Calculated properties

compound  symmetry  functional  remark  result
In<sub>4</sub>As<sub>2</sub>PSb  P-42m  DFT (r2SCAN)  -  G<sub>VRH</sub> 26.95 GPa; VRH Young's modulus 69.35 GPa; mixing energy relative to In<sub>4</sub>P<sub>3</sub>Sb and In<sub>4</sub>As<sub>3</sub>Sb in the P-43m structure 2.393 meV atom⁻¹; ν (Hill average) 0.286; Vickers hardness H<sub>V</sub> from an empirical formula 4.070 GPa; polycrystalline longitudinal elastic wave velocity v<sub>l</sub> 4.091 km/s
AlGa<sub>3</sub>P<sub>2</sub>As<sub>2</sub>  Pm  PET-OMAD-S (machine-learned potential)  -  G<sub>VRH</sub> 40.52 GPa; VRH Young's modulus 102.3 GPa; mixing energy relative to Al<sub>2</sub>PAs and Ga<sub>2</sub>PAs in the Pmn21 structure -0.690 meV atom⁻¹; ν (Hill average) 0.262; Vickers hardness H<sub>V</sub> from an empirical formula 6.119 GPa; polycrystalline longitudinal elastic wave velocity v<sub>l</sub> 5.384 km/s
CoIrPt4Ni2Si8  Cm  PET-OMat-S (machine-learned potential)  -  G<sub>VRH</sub> 77.75 GPa; VRH Young's modulus 204.0 GPa; highest zone-center phonon frequency of the computed cell 454.7 cm^-1; mixing energy relative to IrPt<sub>2</sub>NiSi<sub>4</sub> and CoPt<sub>2</sub>NiSi<sub>4</sub> in the Pm structure -0.068 meV atom⁻¹
Ga<sub>2</sub>Al<sub>3</sub>AsSb<sub>4</sub>  R3m  MACE-MPA-0 (machine-learned potential)  -  G<sub>VRH</sub> 26.01 GPa; VRH Young's modulus 67.11 GPa; single-crystal elastic constant C11 93.99 GPa; single-crystal elastic constant C12 35.93 GPa; single-crystal elastic constant C13 29.46 GPa; single-crystal elastic constant C33 102.0 GPa
RuCuAl<sub>4</sub>  R-3m  PET-OMat-S (machine-learned potential)  -  G<sub>VRH</sub> 30.93 GPa; VRH Young's modulus 84.48 GPa; single-crystal elastic constant C11 144.8 GPa; single-crystal elastic constant C12 82.24 GPa; single-crystal elastic constant C13 81.83 GPa; single-crystal elastic constant C33 163.4 GPa
MgMn<sub>6</sub>AlGa<sub>2</sub>As<sub>3</sub>  P-6m2  PET-OMat-S (machine-learned potential)  -  G<sub>VRH</sub> 70.25 GPa; VRH Young's modulus 175.2 GPa; single-crystal elastic constant C11 244.0 GPa; single-crystal elastic constant C12 84.85 GPa; single-crystal elastic constant C13 41.00 GPa; single-crystal elastic constant C33 225.1 GPa
Zr<sub>3</sub>Si<sub>3</sub>N<sub>8</sub>  R3  PET-OMat-S (machine-learned potential)  -  G<sub>VRH</sub> 73.29 GPa; VRH Young's modulus 188.7 GPa; single-crystal elastic constant C11 214.1 GPa; single-crystal elastic constant C12 88.72 GPa; single-crystal elastic constant C13 104.1 GPa; single-crystal elastic constant C33 350.8 GPa
CsRbNa2H4O4  Cm  DFT (PBE)  -  G<sub>VRH</sub> 4.53 GPa; VRH Young's modulus 11.79 GPa; highest zone-center phonon frequency of the computed cell 3729 cm^-1; ν (Hill average) 0.302; polycrystalline longitudinal elastic wave velocity v<sub>l</sub> 2.541 km/s; S-wave velocity of the polycrystalline material 1.352 km/s
Ni2Cu3  Immm  MACE-MPA-0 (machine-learned potential)  -  G<sub>VRH</sub> 59.54 GPa; VRH Young's modulus 157.6 GPa
Mn<sub>2</sub>FeCo<sub>5</sub>  C2/m  PET-OMat-S (machine-learned potential)  -  G<sub>VRH</sub> 74.03 GPa; VRH Young's modulus 192.7 GPa; highest zone-center phonon frequency of the computed cell 345.1 cm^-1; mixing energy relative to MnFe<sub>3</sub> and MnCo<sub>3</sub> in the R-3m structure -14.71 meV atom⁻¹; ν (Hill average) 0.301; polycrystalline longitudinal elastic wave velocity v<sub>l</sub> 5.593 km/s
CsLuS<sub>2</sub>  R-3m  PET-OMat-S (machine-learned potential)  -  G<sub>VRH</sub> 25.83 GPa; VRH Young's modulus 64.67 GPa; ν (Hill average) 0.252; polycrystalline longitudinal elastic wave velocity v<sub>l</sub> 3.766 km/s; S-wave velocity of the polycrystalline material 2.170 km/s; elastic Debye temperature θ<sub>D</sub> 235.8 K
zinc-blende SnSi  -  DFT-LDA  -  G<sub>VRH</sub> 40.58 GPa; VRH Young's modulus 100.7 GPa; mixing energy relative to Si and Sn in the Fd-3m structure 136.9 meV atom⁻¹; ν (Hill average) 0.240; polycrystalline longitudinal elastic wave velocity v<sub>l</sub> 5.099 km/s; S-wave velocity of the polycrystalline material 2.982 km/s
HfZr<sub>2</sub>N<sub>3</sub>  I4/mmm  PET-OMat-S (machine-learned potential)  -  G<sub>VRH</sub> 130.3 GPa; VRH Young's modulus 331.1 GPa; single-crystal elastic constant C11 413.8 GPa; single-crystal elastic constant C12 201.9 GPa; single-crystal elastic constant C13 117.5 GPa; single-crystal elastic constant C33 461.3 GPa
Fe3Pt6NiAg2  C2/m  EAM (force field)  -  G<sub>VRH</sub> 66.07 GPa; VRH Young's modulus 180.5 GPa; highest zone-center phonon frequency of the computed cell 234.6 cm^-1; mixing energy relative to FePt<sub>2</sub>Ni and FePt<sub>2</sub>Ag in the P4/mmm structure 11.22 meV atom⁻¹; ν (Hill average) 0.366; polycrystalline longitudinal elastic wave velocity v<sub>l</sub> 4.380 km/s
Si<sub>2</sub>GeC  P-4m2  PET-OMAD-S (machine-learned potential)  -  G<sub>VRH</sub> 63.95 GPa; VRH Young's modulus 163.5 GPa; ν (Hill average) 0.278; polycrystalline longitudinal elastic wave velocity v<sub>l</sub> 7.304 km/s; S-wave velocity of the polycrystalline material 4.048 km/s; elastic Debye temperature θ<sub>D</sub> 544.6 K
Sn<sub>3</sub>SiGe<sub>4</sub>  P-43m  DFT-LDA  -  G<sub>VRH</sub> 41.89 GPa; VRH Young's modulus 102.4 GPa; mixing energy relative to SiGe and SnGe in the F-43m structure 26.69 meV atom⁻¹
ScIn<sub>2</sub>Ga<sub>3</sub>N<sub>6</sub>  Cm  PET-OMat-S (machine-learned potential)  -  G<sub>VRH</sub> 66.51 GPa; VRH Young's modulus 172.5 GPa; ν (Hill average) 0.297; polycrystalline longitudinal elastic wave velocity v<sub>l</sub> 6.318 km/s; S-wave velocity of the polycrystalline material 3.396 km/s; elastic Debye temperature θ<sub>D</sub> 472.7 K
Hf2CrN3  P-3m1  PET-OMat-S (machine-learned potential)  -  G<sub>VRH</sub> 143.8 GPa; VRH Young's modulus 361.6 GPa; single-crystal elastic constant C11 460.7 GPa; single-crystal elastic constant C12 149.3 GPa; single-crystal elastic constant C13 170.6 GPa; single-crystal elastic constant C33 343.8 GPa
InGa<sub>4</sub>Al<sub>3</sub>As<sub>8</sub>  Pm  PET-OMat-S (machine-learned potential)  -  G<sub>VRH</sub> 36.42 GPa; VRH Young's modulus 91.01 GPa
InGa<sub>3</sub>Sb<sub>4</sub>  P-43m  DFT (PBE)  doubtful: the k-mesh, or the interpolation on it, may be too coarse  G<sub>VRH</sub> 17.38 GPa; VRH Young's modulus 45.87 GPa; ν (Hill average) 0.320; Vickers hardness H<sub>V</sub> from an empirical formula 2.624 GPa; polycrystalline longitudinal elastic wave velocity v<sub>l</sub> 3.510 km/s; S-wave velocity of the polycrystalline material 1.807 km/s
SrCa<sub>3</sub>Si<sub>8</sub>  C222  PET-OMAD-S (machine-learned potential)  -  G<sub>VRH</sub> 38.83 GPa; VRH Young's modulus 95.92 GPa; highest zone-center phonon frequency of the computed cell 471.5 cm^-1; mixing energy relative to SrSi<sub>2</sub> and CaSi<sub>2</sub> in the I41/amd structure 3.731 meV atom⁻¹; ν (Hill average) 0.235; polycrystalline longitudinal elastic wave velocity v<sub>l</sub> 6.196 km/s
InGaS<sub>3</sub>  R3c  DFT (PBE)  -  G<sub>VRH</sub> 17.21 GPa; VRH Young's modulus 47.67 GPa; highest zone-center phonon frequency of the computed cell 330.9 cm^-1; mixing energy relative to In<sub>2</sub>S<sub>3</sub> and Ga<sub>2</sub>S<sub>3</sub> in the R-3c structure 15.84 meV atom⁻¹; ν (Hill average) 0.385; polycrystalline longitudinal elastic wave velocity v<sub>l</sub> 4.534 km/s
Sn<sub>3</sub>SiO<sub>8</sub>  C2  SevenNet-0 (machine-learned potential)  -  G<sub>VRH</sub> 9.01 GPa; VRH Young's modulus 18.60 GPa; highest zone-center phonon frequency of the computed cell 945.9 cm^-1
Cd<sub>4</sub>SO<sub>3</sub>  Pm-3m  MACE-MPA-0 (machine-learned potential)  -  G<sub>VRH</sub> 40.91 GPa; VRH Young's modulus 109.8 GPa; highest zone-center phonon frequency of the computed cell 352.3 cm^-1; ν (Hill average) 0.342; polycrystalline longitudinal elastic wave velocity v<sub>l</sub> 4.867 km/s; S-wave velocity of the polycrystalline material 2.388 km/s
TiNiGe<sub>2</sub>  Pmn2<sub>1</sub>  PET-OMat-S (machine-learned potential)  -  G<sub>VRH</sub> 32.70 GPa; VRH Young's modulus 89.39 GPa; ν (Hill average) 0.367; polycrystalline longitudinal elastic wave velocity v<sub>l</sub> 4.714 km/s; S-wave velocity of the polycrystalline material 2.163 km/s; elastic Debye temperature θ<sub>D</sub> 294.5 K
Au<sub>3</sub>CuSn<sub>4</sub>  P-3m1  MACE-MPA-0 (machine-learned potential)  -  G<sub>VRH</sub> 16.85 GPa; VRH Young's modulus 46.86 GPa; single-crystal elastic constant C11 89.68 GPa; single-crystal elastic constant C12 67.63 GPa; single-crystal elastic constant C13 53.21 GPa; single-crystal elastic constant C33 114.8 GPa
zinc-blende SiGe  F-43m  DFT (PBEsol)  -  G<sub>VRH</sub> 56.31 GPa; VRH Young's modulus 137.3 GPa; ν (Hill average) 0.219; polycrystalline longitudinal elastic wave velocity v<sub>l</sub> 6.340 km/s; S-wave velocity of the polycrystalline material 3.801 km/s; elastic Debye temperature θ<sub>D</sub> 450.6 K
Zr4TaC5  I4/mmm  SevenNet-l3i5 (machine-learned potential)  -  G<sub>VRH</sub> 155.0 GPa; VRH Young's modulus 382.2 GPa; single-crystal elastic constant C11 438.2 GPa; single-crystal elastic constant C12 173.0 GPa; single-crystal elastic constant C13 103.9 GPa; single-crystal elastic constant C33 508.3 GPa
Hg<sub>4</sub>ZnTe<sub>5</sub>  Imm2  Stillinger-Weber (force field)  -  G<sub>VRH</sub> 15.36 GPa; VRH Young's modulus 41.29 GPa; ν (Hill average) 0.344; polycrystalline longitudinal elastic wave velocity v<sub>l</sub> 2.902 km/s; S-wave velocity of the polycrystalline material 1.414 km/s; elastic Debye temperature θ<sub>D</sub> 148.1 K
NbMoN<sub>2</sub>  P-6m2  PET-OMAD-S (machine-learned potential)  -  G<sub>VRH</sub> 157.8 GPa; VRH Young's modulus 406.5 GPa; single-crystal elastic constant C11 507.2 GPa; single-crystal elastic constant C12 228.8 GPa; single-crystal elastic constant C13 219.0 GPa; single-crystal elastic constant C33 525.2 GPa
Ca<sub>3</sub>CdC<sub>4</sub>O<sub>12</sub>  P-1  MACE-MPA-0 (machine-learned potential)  -  G<sub>VRH</sub> 29.87 GPa; VRH Young's modulus 79.12 GPa; highest zone-center phonon frequency of the computed cell 1487 cm^-1; ν (Hill average) 0.324; polycrystalline longitudinal elastic wave velocity v<sub>l</sub> 6.111 km/s; S-wave velocity of the polycrystalline material 3.116 km/s
Sr<sub>4</sub>BiSb  I4mm  SevenNet-0 (machine-learned potential)  -  G<sub>VRH</sub> 9.43 GPa; VRH Young's modulus 24.93 GPa; single-crystal elastic constant C11 28.91 GPa; single-crystal elastic constant C12 17.59 GPa; single-crystal elastic constant C13 17.35 GPa; single-crystal elastic constant C33 54.35 GPa